Relaxed structures from a DFT study of the In vacancy at the In core of the 90° Shockley partial in InP (F-43m)

They can include metastable forms and reference structures, such as a clean host or a free molecule. Learned potentials proposed many of the starting structures, and made any amorphous part.

The defect in the dipole's cell (In287P288, charge +1), relaxed in r2SCAN:
575
Lattice="20.4103 -20.5032 0.021 22.9027 20.5032 -0.0398 0 0 16.707" pbc="T T T"
P 11.417 -10.677 0.011
In 28.275 -9.818 0.003
P 21.134 -7.264 0.011
P 28.303 -7.262 0.011
In 16.326 -6.399 0.005
In 23.542 -6.397 0.008
In 30.701 -6.424 0.029
P 30.782 -3.858 0.013
P 37.702 -3.921 -0.005
P 16.464 -3.839 0.005
P 23.686 -3.834 0.007
In 18.913 -2.987 0.012
In 26.093 -2.957 -0.002
P 19.294 -0.444 0.022
In 21.717 0.441 -0.005
P 36.889 2.935 -0.016
P 22.049 2.987 0.002
P 14.992 3.106 0.001
In 17.372 3.91 0.01
In 24.473 3.864 -0.006
P 24.589 6.418 -0.003
P 31.882 6.355 0.033
P 17.435 6.45 0.016
In 34.308 7.242 -0.016
In 12.649 7.276 -0.012
In 19.829 7.289 0.002
In 27.013 7.263 -0.003
P 12.648 9.812 -0.005
P 19.841 9.839 0.006
P 27.049 9.823 -0.013
In 15.044 10.642 0.039
In 22.239 10.7 -0.012
In 29.47 10.676 -0.005
P 29.439 13.239 -0.033
P 22.19 13.257 -0.022
In 17.398 14.035 -0.005
In 31.866 3.776 0.109
P 15.01 13.188 0.092
In 14.535 0.6 0.244
In 33.188 -3.081 0.288
P 33.94 -0.61 0.897
In 12.024 0.665 1.481
P 36.015 -0.624 1.733
In 12.663 -6.302 2.048
P 12.737 -3.705 1.973
P 7.137 -0.467 2.037
P 30.041 -0.495 2.008
In 4.677 0.421 2.015
In 25.362 0.447 2
In 40.895 0.448 2.007
P 11.446 3.097 2.001
In 6.744 3.917 1.983
P 20.855 16.653 2.047
In 23.244 17.521 2.027
P 22.909 20.073 1.983
P 17.646 -17.508 2.072
In 20.06 -16.653 2.066
P 19.921 -14.098 2.081
P 27.08 -14.049 2.074
In 15.033 -13.271 2.089
In 22.326 -13.245 2.074
P 15.036 -10.688 2.089
P 22.287 -10.687 2.087
P 29.448 -10.672 2.095
In 31.856 -9.885 2.098
In 10.214 -9.78 2.103
In 17.464 -9.828 2.094
In 24.684 -9.82 2.088
P 17.512 -7.257 2.105
P 24.718 -7.264 2.093
P 31.845 -7.35 2.1
P 10.229 -7.192 2.08
In 19.94 -6.407 2.1
In 27.116 -6.417 2.092
P 27.222 -3.859 2.084
P 5.21 -3.841 2.072
P 20.086 -3.843 2.11
In 36.52 -3.136 2.098
In 7.644 -3.013 2.083
In 15.268 -2.953 2.083
In 22.513 -2.968 2.092
In 29.619 -3.036 2.097
P 22.912 -0.424 2.072
P 4.395 2.976 2.05
P 18.482 2.984 2.103
P 25.694 2.993 2.069
In 35.552 3.715 2.071
In 28.154 3.822 2.073
In 20.884 3.855 2.097
In 13.811 3.992 2.058
P 35.51 6.312 2.06
P 20.994 6.411 2.094
P 28.236 6.389 2.079
P 13.844 6.512 2.095
In 30.673 7.232 2.125
In 9.061 7.293 2.052
In 16.254 7.288 2.106
In 23.397 7.279 2.087
P 16.25 9.828 2.123
P 23.43 9.837 2.08
P 30.702 9.814 2.086
In 18.643 10.677 2.097
In 25.842 10.69 2.074
P 18.594 13.227 2.093
P 25.805 13.25 2.059
In 20.982 14.097 2.069
In 28.22 14.103 2.056
In 34.227 -6.529 2.226
P 15.824 -0.447 2.188
In 18.219 0.432 2.151
P 33.035 2.883 2.247
P 34.169 -3.992 2.411
In 32.349 0.416 2.645
P 12.057 -0.356 3.944
P 39.597 -0.43 4.027
In 28.816 0.428 4.042
In 37.109 0.429 3.979
In 11.58 -2.901 4.119
P 3.567 -0.456 4.128
P 26.425 -0.436 4.139
In 1.151 0.432 4.127
In 7.823 0.683 4.116
P 14.892 2.991 4.145
P 36.864 2.971 4.139
P 7.914 3.162 4.137
In 39.307 3.838 4.115
In 10.335 3.931 4.104
P 10.255 6.468 4.146
P 29.498 13.297 4.144
In 24.581 14.093 4.147
P 24.448 16.649 4.125
In 19.65 17.532 4.123
P 21.239 -17.521 4.164
In 23.631 -16.655 4.164
P 16.282 -14.105 4.171
P 23.505 -14.104 4.172
In 18.705 -13.25 4.169
In 25.889 -13.235 4.173
P 11.419 -10.689 4.185
P 18.678 -10.688 4.176
P 25.851 -10.688 4.18
In 28.245 -9.858 4.181
In 13.832 -9.78 4.17
In 21.092 -9.834 4.177
P 21.136 -7.272 4.183
P 28.246 -7.319 4.184
P 13.859 -7.191 4.157
In 30.659 -6.584 4.194
In 16.31 -6.375 4.194
In 23.542 -6.404 4.181
In 9.023 -6.294 4.174
P 30.639 -4.063 4.17
P 37.713 -3.895 4.199
P 16.423 -3.807 4.213
P 23.677 -3.845 4.179
P 9.045 -3.682 4.157
In 3.951 -3.005 4.159
In 18.892 -2.971 4.196
In 26.084 -2.984 4.17
In 14.591 0.43 4.227
In 21.758 0.438 4.193
P 29.349 2.946 4.184
P 22.068 2.987 4.178
In 17.301 3.839 4.184
In 24.491 3.856 4.162
P 31.877 6.346 4.237
P 17.399 6.396 4.194
P 24.606 6.418 4.168
In 34.31 7.226 4.155
In 12.649 7.307 4.183
In 19.8 7.255 4.182
In 27.028 7.275 4.165
P 12.638 9.841 4.185
P 19.827 9.81 4.181
P 27.073 9.843 4.159
In 15.05 10.627 4.219
In 22.224 10.681 4.17
In 29.496 10.715 4.167
P 22.178 13.238 4.159
In 17.399 14.053 4.188
P 19.317 -0.433 4.265
In 31.848 3.768 4.33
P 15.029 13.164 4.268
In 32.926 -3.118 4.49
P 32.248 -0.63 5.127
P 30.168 -0.628 5.951
P 36.137 -0.496 6.124
In 40.836 0.436 6.129
In 11.352 0.65 6.124
P 17.616 -17.515 6.25
P 5.218 -3.839 6.245
In 29.581 -3.122 6.244
In 7.648 -2.99 6.232
P 7.161 -0.439 6.231
In 4.697 0.426 6.23
P 4.404 2.979 6.228
P 11.446 3.14 6.246
In 28.118 3.852 6.246
P 35.561 6.4 6.245
In 9.063 7.296 6.241
In 25.846 10.684 6.248
P 25.808 13.247 6.234
In 20.979 14.1 6.244
In 28.224 14.102 6.231
P 20.844 16.658 6.215
In 23.234 17.523 6.212
P 22.868 20.073 6.166
In 20.037 -16.661 6.257
P 19.908 -14.104 6.262
P 27.084 -14.049 6.268
In 22.315 -13.252 6.268
In 15.076 -13.226 6.262
P 15.052 -10.656 6.257
P 22.278 -10.692 6.27
P 29.451 -10.666 6.269
In 31.853 -9.86 6.3
In 10.215 -9.786 6.273
In 17.48 -9.819 6.265
In 24.675 -9.829 6.272
P 17.526 -7.256 6.268
P 24.704 -7.274 6.273
P 31.846 -7.324 6.306
P 10.226 -7.197 6.269
In 19.951 -6.407 6.272
In 27.105 -6.445 6.276
In 12.661 -6.32 6.264
P 27.186 -3.891 6.27
P 20.094 -3.848 6.274
P 12.728 -3.724 6.272
In 22.519 -2.976 6.27
In 36.514 -3.043 6.272
In 15.231 -2.918 6.316
P 22.915 -0.434 6.283
In 18.057 0.439 6.328
In 25.331 0.46 6.257
P 18.462 2.979 6.276
P 25.674 3.003 6.261
In 20.876 3.844 6.262
In 35.647 3.84 6.27
In 6.754 3.916 6.298
In 13.875 3.924 6.267
P 20.992 6.403 6.267
P 28.225 6.41 6.261
P 13.837 6.459 6.262
In 16.241 7.272 6.286
In 23.398 7.27 6.255
In 30.659 7.257 6.302
P 16.244 9.815 6.306
P 23.433 9.83 6.256
P 30.697 9.83 6.263
In 18.64 10.661 6.27
P 18.598 13.21 6.266
In 34.239 -6.518 6.372
P 15.567 -0.364 6.44
P 33.223 2.941 6.426
P 34.195 -3.976 6.485
In 33.853 0.466 6.813
P 10.5 -0.503 8.166
In 29.114 0.437 8.195
In 37.376 0.404 8.162
P 21.252 -17.521 8.336
P 23.521 -14.107 8.348
P 13.883 -7.223 8.338
P 37.702 -3.92 8.349
In 11.278 -2.982 8.288
P 26.622 -0.428 8.269
P 39.767 -0.448 8.265
In 1.169 0.43 8.307
In 21.713 0.441 8.349
P 36.888 2.935 8.338
P 7.919 3.017 8.347
P 29.384 2.976 8.312
In 24.471 3.864 8.348
In 39.305 3.85 8.315
In 10.251 3.958 8.349
P 10.249 6.489 8.331
In 34.308 7.241 8.339
P 27.049 9.823 8.343
In 22.239 10.699 8.344
P 29.439 13.239 8.328
P 22.189 13.256 8.333
In 24.595 14.109 8.325
P 24.468 16.666 8.297
In 19.651 17.499 8.313
In 23.656 -16.668 8.368
P 16.285 -14.093 8.354
In 18.707 -13.241 8.356
In 25.902 -13.214 8.369
P 11.417 -10.678 8.368
P 18.675 -10.679 8.358
P 25.876 -10.661 8.357
In 13.839 -9.801 8.352
In 21.091 -9.826 8.36
In 28.274 -9.817 8.36
P 21.134 -7.264 8.365
P 28.302 -7.261 8.364
In 8.947 -6.382 8.362
In 16.325 -6.398 8.359
In 23.542 -6.397 8.362
In 30.701 -6.424 8.384
P 30.782 -3.859 8.367
P 8.85 -3.826 8.362
P 16.463 -3.837 8.364
P 23.686 -3.835 8.361
In 3.978 -2.98 8.35
In 18.913 -2.986 8.367
In 26.094 -2.957 8.352
P 3.611 -0.432 8.35
P 19.288 -0.443 8.376
In 8.104 0.451 8.445
P 22.048 2.987 8.357
P 14.995 3.105 8.376
In 17.373 3.909 8.374
P 24.589 6.418 8.351
P 31.882 6.354 8.387
P 17.436 6.45 8.373
In 12.653 7.281 8.353
In 19.831 7.289 8.358
In 27.012 7.263 8.352
P 12.649 9.816 8.352
P 19.842 9.839 8.361
In 15.045 10.645 8.396
In 29.47 10.677 8.353
P 15.01 13.191 8.447
In 17.398 14.036 8.351
In 31.866 3.776 8.462
In 33.188 -3.081 8.642
In 14.485 0.602 8.608
P 33.939 -0.61 9.249
In 11.971 0.667 9.888
P 36.014 -0.624 10.088
P 12.733 -3.71 10.335
P 17.646 -17.507 10.428
In 20.063 -16.655 10.431
P 19.924 -14.099 10.437
P 27.088 -14.083 10.435
In 15.033 -13.27 10.444
In 22.332 -13.25 10.442
P 15.035 -10.688 10.444
P 22.288 -10.689 10.442
P 29.448 -10.666 10.448
In 17.463 -9.827 10.448
In 24.684 -9.819 10.445
P 24.718 -7.263 10.447
P 10.227 -7.191 10.445
In 27.116 -6.416 10.446
In 12.659 -6.304 10.401
P 27.222 -3.858 10.437
P 5.233 -3.819 10.438
In 22.512 -2.968 10.445
In 15.258 -2.946 10.438
In 7.613 -2.788 10.439
P 30.041 -0.495 10.362
P 22.911 -0.424 10.424
In 4.912 0.399 10.43
In 25.361 0.447 10.353
In 40.895 0.449 10.37
P 4.437 2.954 10.405
P 25.694 2.992 10.422
P 11.425 3.103 10.401
In 35.551 3.716 10.425
In 28.154 3.822 10.427
In 13.785 3.987 10.426
P 35.51 6.312 10.414
P 20.994 6.41 10.449
P 28.236 6.389 10.434
In 9.048 7.298 10.427
In 23.397 7.281 10.442
P 23.433 9.839 10.435
P 30.703 9.814 10.441
In 25.845 10.698 10.43
P 18.594 13.226 10.448
P 25.816 13.258 10.415
In 20.982 14.097 10.426
In 28.231 14.131 10.418
P 20.855 16.652 10.401
In 23.245 17.521 10.388
P 22.904 20.071 10.364
In 31.856 -9.885 10.457
In 10.213 -9.776 10.459
P 17.512 -7.256 10.459
P 31.846 -7.35 10.455
In 19.94 -6.407 10.454
P 20.086 -3.843 10.464
In 36.52 -3.136 10.453
In 29.619 -3.036 10.451
P 15.804 -0.44 10.542
In 18.201 0.429 10.502
P 18.483 2.98 10.463
In 6.82 3.859 10.527
In 20.883 3.854 10.453
P 13.844 6.508 10.454
In 30.673 7.233 10.479
In 16.251 7.286 10.462
P 16.25 9.826 10.478
In 18.642 10.676 10.452
In 34.227 -6.529 10.582
P 33.034 2.883 10.6
P 7.357 -0.276 10.696
P 34.169 -3.991 10.765
In 32.349 0.416 10.998
P 12.072 -0.382 12.296
In 37.106 0.43 12.333
P 39.59 -0.432 12.383
In 28.816 0.428 12.395
P 21.256 -17.521 12.517
In 23.668 -16.686 12.512
P 16.283 -14.104 12.525
P 23.52 -14.121 12.524
In 18.706 -13.25 12.523
In 25.905 -13.24 12.523
P 11.42 -10.69 12.538
P 18.678 -10.688 12.53
P 25.852 -10.689 12.532
In 28.244 -9.855 12.534
In 13.831 -9.777 12.524
In 21.093 -9.834 12.531
P 21.136 -7.272 12.536
P 28.246 -7.316 12.538
P 13.857 -7.189 12.513
In 30.659 -6.583 12.548
In 16.307 -6.374 12.546
In 23.542 -6.403 12.534
In 9.013 -6.243 12.525
P 30.64 -4.061 12.524
P 23.677 -3.845 12.532
P 9.005 -3.66 12.504
In 3.958 -2.974 12.512
In 18.888 -2.972 12.549
In 26.084 -2.984 12.524
In 11.519 -2.912 12.464
P 3.617 -0.434 12.477
P 26.425 -0.436 12.492
In 1.209 0.436 12.48
In 21.756 0.438 12.544
P 7.9 2.736 12.494
P 29.349 2.946 12.538
P 14.886 2.98 12.5
P 22.07 2.986 12.532
P 36.863 2.972 12.493
In 17.291 3.834 12.54
In 39.306 3.839 12.47
In 10.103 3.888 12.453
In 24.492 3.857 12.515
P 10.246 6.445 12.494
P 17.398 6.392 12.548
P 24.607 6.418 12.522
In 34.309 7.227 12.509
In 12.628 7.287 12.538
In 19.797 7.254 12.536
In 27.028 7.278 12.518
P 12.636 9.828 12.54
P 19.827 9.809 12.535
P 27.074 9.845 12.513
In 22.224 10.683 12.524
In 29.496 10.724 12.52
P 22.183 13.24 12.512
P 29.504 13.301 12.497
In 17.398 14.05 12.541
In 24.587 14.101 12.5
P 24.457 16.655 12.478
In 19.65 17.53 12.477
P 37.712 -3.897 12.553
P 16.42 -3.806 12.564
P 19.315 -0.434 12.611
In 14.564 0.421 12.594
P 31.877 6.346 12.591
In 15.045 10.621 12.573
P 15.028 13.16 12.622
In 31.848 3.768 12.683
In 32.926 -3.117 12.844
P 32.247 -0.629 13.481
P 30.167 -0.627 14.305
P 7.391 -0.272 14.287
In 11.093 0.647 14.363
P 36.134 -0.496 14.478
In 4.934 0.421 14.496
In 40.842 0.437 14.476
In 6.83 3.875 14.456
P 22.872 20.072 14.496
P 17.62 -17.515 14.601
In 20.043 -16.663 14.598
P 19.912 -14.105 14.614
P 27.091 -14.072 14.613
In 22.323 -13.257 14.606
In 15.076 -13.224 14.615
P 15.051 -10.655 14.611
P 22.28 -10.695 14.622
P 29.451 -10.662 14.621
In 31.853 -9.861 14.649
In 10.214 -9.781 14.623
In 17.48 -9.818 14.617
In 24.676 -9.828 14.619
P 17.525 -7.256 14.62
P 24.704 -7.273 14.627
P 10.223 -7.196 14.608
In 19.95 -6.407 14.625
In 27.105 -6.445 14.63
In 12.655 -6.312 14.617
P 27.186 -3.891 14.625
P 5.245 -3.815 14.586
P 20.094 -3.848 14.626
P 12.716 -3.718 14.616
In 29.58 -3.121 14.598
In 22.518 -2.976 14.623
In 36.514 -3.043 14.625
In 7.629 -2.789 14.576
P 22.915 -0.434 14.634
In 25.33 0.46 14.61
P 4.447 2.968 14.574
P 18.465 2.976 14.626
P 25.675 3.003 14.615
P 11.386 3.13 14.552
In 20.877 3.844 14.614
In 35.647 3.84 14.623
In 13.816 3.888 14.603
In 28.119 3.852 14.6
P 13.826 6.433 14.612
P 20.993 6.404 14.62
P 28.226 6.411 14.614
P 35.561 6.4 14.599
In 9.053 7.298 14.569
In 16.227 7.259 14.636
In 23.399 7.273 14.608
P 23.436 9.833 14.608
P 30.698 9.83 14.614
In 18.635 10.656 14.622
In 25.849 10.694 14.6
P 18.597 13.206 14.619
P 25.82 13.256 14.585
In 20.978 14.099 14.595
In 28.236 14.132 14.575
P 20.845 16.657 14.568
In 23.236 17.524 14.558
P 31.847 -7.324 14.659
In 34.239 -6.518 14.724
In 15.219 -2.924 14.666
In 18.064 0.436 14.677
In 30.659 7.258 14.655
P 16.24 9.804 14.659
P 34.195 -3.976 14.839
P 15.582 -0.374 14.789
P 33.223 2.941 14.78
In 33.851 0.466 15.168
P 10.491 -0.491 16.535
In 29.114 0.437 16.548
In 37.376 0.404 16.513
In 11.273 -2.967 16.632
P 3.629 -0.427 16.578
P 26.621 -0.428 16.623
P 39.767 -0.449 16.611
In 1.179 0.429 16.621
In 8.076 0.446 16.569
P 7.905 3.015 16.64
P 24.471 16.669 16.648
P 21.254 -17.522 16.683
In 23.657 -16.668 16.656
P 16.286 -14.093 16.706
P 23.522 -14.107 16.697
In 18.708 -13.241 16.703
In 25.902 -13.211 16.682
P 18.676 -10.678 16.711
P 25.876 -10.658 16.707
In 13.838 -9.799 16.705
In 21.091 -9.827 16.709
P 13.881 -7.22 16.69
In 8.948 -6.385 16.694
P 8.851 -3.831 16.661
In 3.981 -2.975 16.662
P 29.384 2.977 16.666
In 39.306 3.85 16.664
In 10.238 3.953 16.66
P 10.244 6.485 16.667
In 24.596 14.111 16.67
In 19.651 17.498 16.664
